Computed values

V (100)/TiN (100) junction, lattice match 2 by r2SCAN+rVV10 -> work per unit area to separate the interface into two free surfaces 2.71 J/m2, shortest nearest-neighbor distance across the interface 2.03 Å, work function difference (V minus TiN) 0.945 eV
V (100)/CdTe (100) junction by r2SCAN+rVV10 -> shortest nearest-neighbor distance across the interface 2.62 Å, interface dipole potential 0.128 eV
Au (110) contact to GeS (001), lattice match 3 by r2SCAN+rVV10 with HSE06 band edges (remark: this method failed a lab check: a barrier's change between two metals on one substrate) -> n-type SBH 1.22 eV, p-type SBH 0.469 eV
I4/mmm Sr2TiO4(001) on F-43m CuI(100) by r2SCAN+rVV10 -> work per unit area to separate the interface into two free surfaces 0.683 J/m2, shortest nearest-neighbor distance across the interface 1.88 Å, interface dipole potential -2.81 eV
Pm-3m BaZrO3(110) on F-43m GaAs(110) by r2SCAN+rVV10 with HSE06 band edges -> valence band discontinuity ΔEv (positive if higher in BaZrO3) -3.31 eV, conduction band discontinuity ΔEc (positive if higher in BaZrO3) 0.0609 eV
InxGa1−xSb (x = 0.9375)/InxAl1−xSb (x = 0.8125) interface, pseudomorphic on In0.9375Ga0.0625Sb(001) by HSE06+SOC -> conduction band discontinuity ΔEc (positive if higher in In0.8125Al0.1875Sb) 0.227 eV, valence band discontinuity ΔEv (positive if higher in In0.9375Ga0.0625Sb) 0.0602 eV, calculated energy gap of In0.9375Ga0.0625Sb 0.0628 eV, calculated energy gap of In0.8125Al0.1875Sb 0.351 eV
Ama2 Sr2GeSe4(010) on I-42d CuGaS2(110), fit 2 by r2SCAN+rVV10 -> work per unit area to separate the interface into two free surfaces 0.666 J/m2, shortest nearest-neighbor distance across the interface 2.47 Å, interface dipole potential -1.52 eV
Pnma BaCO3(101) on P63mc GaN(11-20), fit 2 by r2SCAN+rVV10 -> work per unit area to separate the interface into two free surfaces 0.783 J/m2, shortest nearest-neighbor distance across the interface 1.97 Å, interface dipole potential -1.84 eV
Cu2ZnGeS4 (001)/SrMg2As2 (0001) junction by r2SCAN+rVV10 -> work per unit area to separate the interface into two free surfaces 0.963 J/m2, shortest nearest-neighbor distance across the interface 2.32 Å, interface dipole potential 0.634 eV
Fm-3m Rh(111) on Ia-3 Sc2O3(100) by r2SCAN+rVV10 -> shortest nearest-neighbor distance across the interface 2.06 Å, interface dipole potential 0.644 eV
AuNpN (001) [P4/nmm, no. 129] by r²SCAN -> electron work function 4.46 eV
Bi2O2S (021)/KHoS2 (10-11), lattice match 2 by r2SCAN+rVV10 with HSE06 band edges (remark: 4f levels left out) -> valence band discontinuity ΔEv (positive if higher in Bi2O2S) 0.138 eV, conduction band discontinuity ΔEc (positive if higher in Bi2O2S) -1.71 eV
WFeB [Pnma], (103) surface by r²SCAN -> surface energy per unit area 3.34 J/m2
Sm2O2S (01-11)/Ba2TiO4 (001) junction by r2SCAN+rVV10 -> work per unit area to separate the interface into two free surfaces 0.747 J/m2, shortest nearest-neighbor distance across the interface 2.33 Å, interface dipole potential 1.55 eV
ordered CdTe0.5Se0.5 [P-4m2, no. 115] by an estimate of the branch point (r2SCAN+rVV10) -> E_CNL − EV 1.01 eV
CaMg2Bi2 (0001)/Ge (111) junction by r2SCAN+rVV10 -> work per unit area to separate the interface into two free surfaces 1.18 J/m2, shortest nearest-neighbor distance across the interface 2.66 Å, interface dipole potential -1.45 eV